Simulation summary

Calculations on Ba$_3$La$_2$Sb$_4$ [P4$_1$] with DFT-r2SCAN yield an E$_{form}$ of -1.39 eV per atom.